Calculated properties

Q: What does DFT-PBEsol give for O on N's site in a stack of monoclinic HfO2(010) between TiN(001) electrodes with 3.7 more O per nm² (interface 1, electrode-side interfacial plane, coordination 5 Ti, 9.4×10^13 cm^-2) (remark: one site in one model; only its sign was checked against measurements)?
A: The ΔSBH for electrons (positive = increase in effective work function) is -0.02 eV.

Q: What does DFT-PBEsol give for O interstitial in a stack of monoclinic ZrO2(010) between two TiN(001) electrodes with 5.5 more O per nm² (2.5 angstrom from the electrode's outer atomic plane at interface no. 1, 9.2×10¹³ per square centimetre) (remark: one site in one model; only its sign was checked against measurements)?
A: The ΔSBH for electrons (positive = increase in effective work function) is 0.17 eV.

Task: estimate the DFT-PBEsol result for an O vacancy in a stack of orthorhombic Hf0.5Zr0.5O2 between TiN(111) electrodes (1.4 Å from the electrode's outer plane at interface 2, at a site bonded to 2 Hf + 3 Ti, 6.3×10¹³ per cm²) (remark: one site in one model; the oxide holds a little charge at the Fermi level; only its sign was checked against measurements).
Answer: ΔSBH for electrons (positive = increase in effective work function) 0.02 eV